Q: What does r2SCAN+rVV10//rev-vdW-DF2 give for atomic Al adsorbed on Al/Rh-terminated RhAl(110) precovered with 8.9 O per nm² (surface cell area 1.01 nm²) (remark: the same calculation in rev-vdW-DF2 missed its lab check on clean surfaces; the surface itself rearranges; may include a further rebuilding of the surface)?
A: The formation energy (against Al(s)) is -2.28 eV and the change in adsorption energy from the clean surface (positive if weaker) is -1.72 eV.

Q: What does DFT-HSE06 give for O vacancy in amorphous In–Sn–Zn–O with a cation ratio In:Sn:Zn of 3:1:2 (averaged over 3 sites, each O site surrounded by 3 In + 1 Zn, Fermi level at the conduction band minimum, referenced to ½O₂) (remark: a learned potential made the glass; not checked against measurements)?
A: The formation energy (charge +2) is 2.42 eV.

Q: What does DFT-r2SCAN give for interstitial O near the interface of amorphous SiO2 on amorphous InGaZnO4 (model 2) (4.0 Å into the amorphous InGaZnO4 from interface 2, bonded to 2 In + 1 Zn at charge +2, bonded to 2 In + 1 Zn at charge -2, Fermi level at the VBM of amorphous InGaZnO4, against O2 molecules) (remark: one site in one model; the defect moves or rebonds away from this site; not converged with the cell's size; not checked against measurements)?
A: The formation energy (charge -2) is 2.21 eV.

Task: estimate the DFT-HSE06 result for near-interfacial H_i defect in an a-HfO₂/a-In₂O₃ stack (3.4 Å inside a-HfO₂ from interface 1, coordinated by 1 O (q = +1) or 2 Hf (q = -1), E_F = E_V of a-In₂O₃, H₂ molecule reference) (remark: one site in one model; not checked against measurements).
Answer: formation energy (charge 0) 2.47 eV

Q: What does HISS give for an O vacancy near the interface of amorphous SiO2 on β-Ga2O3(-201) (1.0 Å into the β-Ga2O3 from interface 1, at a site bonded to 3 Ga + 1 Si, Fermi level at the VBM of β-Ga2O3, against O2 molecules) (remark: one site in one model; not converged with the cell's size; not checked against measurements)?
A: The formation energy (charge +2) is -2.43 eV.

Task: estimate the DFT-HSE06 result for interstitial hydrogen close to the interface between SiO₂ and GaN(11̄00) (5.3 Å into the GaN from interface 1, bonded to 1 N at charge +1, bonded to 3 Ga at charge -1, Fermi level at the VBM of GaN, against H2 molecules) (remark: one site in one model; its depth differs with its charge; not checked against measurements).
Answer: formation energy (charge +1) -0.65 eV

Q: What does DFT-HSE06 give for near-interfacial H_i defect in an a-Y₂O₃/a-SiO₂ stack (on the a-Y₂O₃ side, 3.7 Å from interface 1, bonds: 1 O at charge +1, 3 Y at charge -1, Fermi level at the valence band maximum of a-Y₂O₃, chemical potential from H₂ molecules) (remark: one site in one model; includes a wider rearrangement of the stack; its depth differs with its charge; not checked against measurements)?
A: The formation energy (charge -1) is 3.28 eV.

Q: What does HSE06 (relaxed in HSE06) give for an interstitial N2 molecule in amorphous In-Ga-Zn oxide (In:Ga:Zn = 2:1:2) (at a site beside a void where it rests at charge 0 as an N2 molecule, with N bonded to no metal, and N bonded to no metal, Fermi level at the conduction band minimum, against N2 gas) (remark: a learned potential made the glass; not checked against measurements; without dispersion; one site in one model; includes a lasting rearrangement of the glass)?
A: The formation energy (charge 0) is 1.47 eV.

Q: What does DFT-r2SCAN give for an As monovacancy near the interface of HfO₂-capped, Ga-terminated GaAs(001) (4.7 Å into the GaAs from interface 1, the upper cation-terminated (001) face of GaAs against HfO2, at a site bonded to 4 Ga, Fermi level at the VBM of GaAs, against grey As) (remark: one site in one model; not checked against measurements)?
A: The formation energy (charge +3) is 3.98 eV, the formation energy (charge +2) is 3.71 eV, the formation energy (charge +1) is 3.21 eV and the formation energy (charge 0) is 3.66 eV.

Q: What does HISS give for the hydrogen interstitial (H_i) in the vicinity of the interface between HfO₂/SiO₂ and Si₀.₇₅Ge₀.₂₅(001) coherently strained to silicon (1.4 Å into the amorphous SiO2 from interface 1, the upper (001) face of Si0.75Ge0.25 against SiO2, bonded to 2 Si at charge +1, bonded to 1 Si at charge -1, Fermi level at the VBM of Si0.75Ge0.25, against H2 molecules) (remark: one site in one model; its rebonding leaves an atom further out short of a bond; not checked against measurements)?
A: The formation energy (charge 0) is 1.07 eV and the formation energy (charge -1) is 2.00 eV.

Q: What does DFT-HSE06 give for interstitial O near the interface of SiO2 on Si0.75Ge0.25(110) strained to Si (0.3 Å into the Si0.75Ge0.25 from interface 1, bonded to 2 Si at charge 0, bonded to 2 Si at charge -2, Fermi level at the VBM of Si0.75Ge0.25, against O2 molecules) (remark: one site in one model; its rebonding leaves an atom further out short of a bond; not checked against measurements)?
A: The formation energy (charge -1) is 0.10 eV.

Q: What does optB88-vdW//rev-vdW-DF2 give for CF₃C(O)₂CHC(CF₃)O on the (100) surface of iridium (remark: the same calculation in rev-vdW-DF2 missed its lab check)?
A: The formation energy (against H2O(g), CH4(g), HF(g) and H2(g)) is 8.43 eV.